Computed values

K4Zn2SnGe (space group Amm2) by r²SCAN -> Bader volume averaged over K sites 25.4 Å^3, Bader volume averaged over Zn sites 31.5 Å^3, Bader volume averaged over Sn sites 55.4 Å^3, Bader volume averaged over Ge sites 46.2 Å^3
RhS2Br12 (space group R-3m) by r2SCAN+rVV10 -> Bader volume averaged over Rh sites 14.2 Å^3, Bader volume averaged over S sites 17.2 Å^3, Bader volume averaged over Br sites 35.1 Å^3
FeCu2Al3 (space group Cmmm) by r²SCAN -> Bader volume averaged over Fe sites 19.5 Å^3, Bader volume averaged over Cu sites 17.3 Å^3, Bader volume averaged over Al sites 7.2 Å^3
Sr3Ir3Zn (space group Cmcm) by r²SCAN -> Bader volume averaged over Sr sites 19.7 Å^3, Bader volume averaged over Ir sites 30.0 Å^3, Bader volume averaged over Zn sites 19.2 Å^3
Li2As (space group P-62c) by r²SCAN -> Bader volume averaged over Li sites 3.7 Å^3, Bader volume averaged over As sites 39.3 Å^3
HfGeSe4 (space group Cmc2_1) by r2SCAN+rVV10 -> Bader volume averaged over Hf sites 13.0 Å^3, Bader volume averaged over Ge sites 17.4 Å^3, Bader volume averaged over Se sites 28.9 Å^3
InZr3Te6 (space group P2_1/m) by r2SCAN+rVV10 -> Bader volume averaged over In sites 27.7 Å^3, Bader volume averaged over Zr sites 15.4 Å^3, Bader volume averaged over Te sites 38.2 Å^3
Al8Si (space group I4/mmm) by r²SCAN -> Bader volume averaged over Al sites 14.7 Å^3, Bader volume averaged over Si sites 22.9 Å^3
Ca3Pd2Zn2As4 (space group P-3m1) by r²SCAN -> Bader volume averaged over Ca sites 14.0 Å^3, Bader volume averaged over Pd sites 23.4 Å^3, Bader volume averaged over Zn sites 15.5 Å^3, Bader volume averaged over As sites 28.4 Å^3
HfPdGa5 (space group P4/mmm) by r²SCAN -> Bader volume averaged over Hf sites 14.9 Å^3, Bader volume averaged over Pd sites 18.8 Å^3, Bader volume averaged over Ga sites 17.2 Å^3
Cs4BaU3S12 (space group Im-3m) by r2SCAN+rVV10 -> Bader volume averaged over Cs sites 36.6 Å^3, Bader volume averaged over Ba sites 24.4 Å^3, Bader volume averaged over U sites 17.8 Å^3, Bader volume averaged over S sites 31.7 Å^3
Ca2NiSi2 (space group C2/m) by r²SCAN -> Bader volume averaged over Ca sites 14.2 Å^3, Bader volume averaged over Ni sites 18.8 Å^3, Bader volume averaged over Si sites 26.7 Å^3
SrMg2Zn2Ga2 (space group R-3m) by r²SCAN -> Bader volume averaged over Sr sites 20.8 Å^3, Bader volume averaged over Mg sites 7.6 Å^3, Bader volume averaged over Zn sites 23.7 Å^3, Bader volume averaged over Ga sites 32.5 Å^3
Mg14ZnSi (space group P-6m2) by r²SCAN -> Bader volume averaged over Mg sites 11.8 Å^3, Bader volume averaged over Zn sites 41.1 Å^3, Bader volume averaged over Si sites 49.2 Å^3
K3NaTc2O8 (space group C2/m) by r²SCAN -> Bader volume averaged over K sites 19.5 Å^3, Bader volume averaged over Na sites 8.1 Å^3, Bader volume averaged over Tc sites 11.9 Å^3, Bader volume averaged over O sites 17.9 Å^3
BaSr2Zn9 (space group R-3m) by r²SCAN -> Bader volume averaged over Ba sites 26.1 Å^3, Bader volume averaged over Sr sites 19.6 Å^3, Bader volume averaged over Zn sites 20.7 Å^3
HfPd7Ge2 (space group I4/mmm) by r²SCAN -> Bader volume averaged over Hf sites 12.5 Å^3, Bader volume averaged over Pd sites 17.5 Å^3, Bader volume averaged over Ge sites 13.2 Å^3
Ag2Au2In (space group C2/c) by r²SCAN -> Bader volume averaged over Ag sites 16.8 Å^3, Bader volume averaged over Au sites 20.3 Å^3, Bader volume averaged over In sites 16.6 Å^3
Y2SnSe (space group I41/amd) by r2SCAN+rVV10 -> Bader volume averaged over Y sites 16.8 Å^3, Bader volume averaged over Sn sites 40.9 Å^3, Bader volume averaged over Se sites 33.5 Å^3
Mg5Ag6Ga (space group Immm) by r²SCAN -> Bader volume averaged over Mg sites 6.2 Å^3, Bader volume averaged over Ag sites 27.3 Å^3, Bader volume averaged over Ga sites 17.1 Å^3
HoNi5Si3 (space group Pnma) by r²SCAN -> Bader volume averaged over Ho sites 14.4 Å^3, Bader volume averaged over Ni sites 12.4 Å^3, Bader volume averaged over Si sites 12.6 Å^3
SrMgCdBr6 (space group P-31c) by r2SCAN+rVV10 -> Bader volume averaged over Sr sites 19.9 Å^3, Bader volume averaged over Mg sites 5.9 Å^3, Bader volume averaged over Cd sites 16.8 Å^3, Bader volume averaged over Br sites 38.5 Å^3
TmMnO3 (space group Pnma) by r2SCAN+U -> Bader volume averaged over Tm sites 11.8 Å^3, Bader volume averaged over Mn sites 7.6 Å^3, Bader volume averaged over O sites 11.9 Å^3
TiGaAl (space group Cmcm) by r²SCAN -> Bader volume averaged over Ti sites 11.7 Å^3, Bader volume averaged over Ga sites 19.2 Å^3, Bader volume averaged over Al sites 16.6 Å^3
Li4Ba3Si2N6 (space group C2/m) by r²SCAN -> Bader volume averaged over Li sites 3.2 Å^3, Bader volume averaged over Ba sites 23.3 Å^3, Bader volume averaged over Si sites 3.7 Å^3, Bader volume averaged over N sites 18.5 Å^3
Rb2Ba3Br8 (space group C2/m) by r2SCAN+rVV10 -> Bader volume averaged over Rb sites 29.7 Å^3, Bader volume averaged over Ba sites 28.6 Å^3, Bader volume averaged over Br sites 46.5 Å^3
Rb2YInCl6 (space group P2_1/c) by r2SCAN+rVV10 -> Bader volume averaged over Rb sites 28.4 Å^3, Bader volume averaged over Y sites 13.9 Å^3, Bader volume averaged over In sites 30.2 Å^3, Bader volume averaged over Cl sites 35.9 Å^3
CaMn4O6 (space group P2_1) by r2SCAN+U -> Bader volume averaged over Ca sites 11.2 Å^3, Bader volume averaged over Mn sites 9.0 Å^3, Bader volume averaged over O sites 12.6 Å^3
CuNbO3 (space group R-3c) by r²SCAN -> Bader volume averaged over Cu sites 11.3 Å^3, Bader volume averaged over Nb sites 9.1 Å^3, Bader volume averaged over O sites 11.6 Å^3
LaCo4 (space group I4/mmm) by r²SCAN -> Bader volume averaged over La sites 20.2 Å^3, Bader volume averaged over Co sites 14.9 Å^3
Ca2PtGaO6 (space group P2_1/c) by r²SCAN -> Bader volume averaged over Ca sites 11.0 Å^3, Bader volume averaged over Pt sites 11.7 Å^3, Bader volume averaged over Ga sites 6.8 Å^3, Bader volume averaged over O sites 11.9 Å^3
Ni6RhPd (space group P4/mmm) by r²SCAN -> Bader volume averaged over Ni sites 10.7 Å^3, Bader volume averaged over Rh sites 14.5 Å^3, Bader volume averaged over Pd sites 14.7 Å^3